crystal, space group, method, largest site-resolved magnetic moment [μ_B], μ0M [T], spin polarization ratio at the Fermi energy (absolute value) [%], ferromagnetic stabilization energy relative to the lowest competing magnetic order [meV per magnetic atom]
Mg3Zn2O5, P3m1, DFT (r2SCAN), 0.19, 0.00, 48, 7